crystal & space group & theory & result \\
\hline
MnZrSe3 & P-1 & r2SCAN+rVV10 & magnetic moment 0.0 Bohr magnetons per atom \\
orthorhombic Zr$_3$FeC & Cmcm & r2SCAN & max. atomic moment 2.56 Bohr magnetons; J$_s$ 0.00 T; magnitude of the spin polarization at the Fermi level 0.00 %; energy gain of the FM state over the most stable alternative spin configuration -80 meV per magnetic atom \\
cubic Co$_6$RhPt & Fm$\bar{3}$m & r2SCAN & shear modulus G 102 GPa; E 263 GPa \\
Mg5CrAs4 & I212121 & r2SCAN+rVV10 & formation energy from the elements -0.6 eV/atom \\
cubic VIr & Pm$\bar{3}$m & r2SCAN & max. atomic moment 1.41 Bohr magnetons; J$_s$ 0.77 T; magnitude of the spin polarization at the Fermi level 83 %; energy gain of the FM state over the most stable alternative spin configuration 152 meV per magnetic atom \\
orthorhombic WSiO$_3$ & Pmma & r2SCAN+U & magnetic moment 0.0 Bohr magnetons per atom \\
monoclinic Lu$_2$NiO$_5$ & C2/c & r2SCAN+U & formation energy from the elements -2.7 eV/atom \\
tetragonal NbCrCo$_2$ & I4/mmm & r2SCAN & formation energy from the elements 0.0 eV/atom \\
rhombohedral Rb$_2$CaSc$_2$Te$_5$ & R3m & r2SCAN & K$_0$ 32 GPa \\
monoclinic InOsO$_4$ & P2$_1$/c & r2SCAN & average volume per atom 12 Å³/atom \\
orthorhombic LaNiPdCu & Pmma & r2SCAN+rVV10 & K$_0$ 106 GPa \\
Zn2AsN3 & Cmc21 & r2SCAN & average volume per atom 11 Å³/atom \\